Calculated properties

[r²SCAN's bands fitted to HSE06's (with spin-orbit coupling)] distorted antiperovskite Ca₃AsN: HSE06+SOC band gap of the bands used = 1.64 eV
[r2SCAN] hcp osmium: E_f = 0.00 eV per atom